With DFT (LDA), we obtain for CaGe2 (calcium digermanide) in I4/mmm a V/N of 20.9 Å^3/atom.
With MACE-MPA-0 (machine-learned potential), we obtain for HfSnSi2O8 in Cmmm a V/N of 10.2 Å^3/atom.